Calculated properties

* ordered Hf0.5Zr0.5SeTe (P-3m1), ε_biax = -0.5% in the (0001) plane: r²SCAN+D3(BJ) (remark: without LO-TO splitting) maximum zone-center phonon frequency (no LO-TO splitting) 234 1/cm
* ε-Cu3Sn (Pmmn), +1.6% biaxial strain in the (001) plane: r2SCAN (remark: without LO-TO splitting) maximum zone-center phonon frequency (no LO-TO splitting) 208 1/cm
* WPtAg (P4/nmm), ε_biax = +2.4% in the (001) plane: EAM (force field) (remark: without LO-TO splitting) maximum zone-center phonon frequency (no LO-TO splitting) 175 1/cm
* HfSSe (C2/m), in the unit cell of PtSSe: rVV10 (remark: without LO-TO splitting) maximum zone-center phonon frequency (no LO-TO splitting) 321 1/cm